SiOCH model surface of methylated a-SiO$_2$ (2.8 Si-CH$_3$/nm², 1.4 OH/nm²), pentanenitrile adsorbed, 1.45 nm² cell, gas at 10 Pa by transition-state theory on optB88-vdW//r2SCAN+rVV10 (remark: not checked against measurements; one patch of a glass that a learned potential made; the slab may have a lower form) → log10 of the equilibrium fractional coverage by the intact molecule, ignoring reactions (250 °C) -3.5